- bare Ru(0001), (cyclopentadienyl)tris(dimethylamido)hafnium adsorbed on a full inhibitor layer of (dimethylamino)dimethyl(octyl)silane (bound by SiMe2(nOct)(NMe2) → SiC12H28N* + ½ H2; 1.9 per nm²), less one molecule per cell,, 1.57 nm² cell: transition-state theory on rev-vdW-DF2//r²SCAN+rVV10 (remark: not checked against measurements; a better pose may have been missed; the inhibitors move aside, over an unknown barrier; the reference layer relaxed to a lower form; with estimated vibrations) Arrhenius activation energy of molecular desorption (250 °C) 1.12 eV, log10 of the rate constant of molecular desorption in s⁻¹ (150 °C) 5.8, log10 of the rate constant of molecular desorption in s⁻¹ (250 °C) 8.3, log10 of the rate constant of molecular desorption in s⁻¹ (350 °C) 10.0
- a-HfO2 with an OH site density of 6.7 sites/nm², tetrakis(dimethylamido)hafnium adsorbed on a full inhibitor layer of imidazole (bound by imidazole + OH* → C3H3N2* + H2O; 3.3 per nm²), less one molecule per cell,, 1.19 nm² cell: transition-state theory on HSE06-D3(BJ)//r²SCAN+rVV10 (remark: not checked against measurements; a better pose may have been missed; one patch of a glass that a learned potential made; with estimated vibrations) Arrhenius activation energy of molecular desorption (250 °C) 1.37 eV, log10 of the rate constant of molecular desorption in s⁻¹ (150 °C) 2.8, log10 of the rate constant of molecular desorption in s⁻¹ (250 °C) 5.9, log10 of the rate constant of molecular desorption in s⁻¹ (350 °C) 8.0
- amorphous Si3N4 with 4.3×10¹⁴ cm⁻² NH2 and 4.3×10¹⁴ cm⁻² NH, bis(acetylacetonato)dicarbonylruthenium adsorbed, 2.33 nm² cell: transition-state theory on optB88-vdW//r²SCAN+rVV10 (remark: not checked against measurements; one patch of a glass that a learned potential made; the slab has a lower form) Arrhenius activation energy of molecular desorption (250 °C) 1.10 eV, log10 of the rate constant of molecular desorption in s⁻¹ (150 °C) 6.4, log10 of the rate constant of molecular desorption in s⁻¹ (250 °C) 8.9, log10 of the rate constant of molecular desorption in s⁻¹ (350 °C) 10.6, log10 of the rate constant of molecular desorption in s⁻¹ (450 °C) 11.8
- bare TiN(100), MoCl5 adsorbed on a full inhibitor layer of diethyl disulfide (bound by Et2S2 → 2 C2H5S*; 2.8 per nm²), less one molecule per cell,, 1.78 nm² cell: transition-state theory on r²SCAN+rVV10 (remark: not checked against measurements; the adsorbed precursor is ionized, so this holds only at about one per cell; with estimated vibrations) Arrhenius activation energy of molecular desorption (400 °C) 1.84 eV, log10 of the prefactor of molecular desorption in s⁻¹ (400 °C) 16.8, log10 of the rate constant of molecular desorption in s⁻¹ (250 °C) -0.9, log10 of the rate constant of molecular desorption in s⁻¹ (400 °C) 3.1, log10 of the rate constant of molecular desorption in s⁻¹ (550 °C) 5.6